* V_O with added S near the a-ZrO₂/a-Al₂O₃ interface, 0.1 Å into the amorphous Al2O3 from interface 1: hybrid DFT (HSE06) (remark: one site in one model; this method missed its lab check) 33S isotropic hyperfine interaction at the main spin-bearing atom, charge state +3 42.7 MHz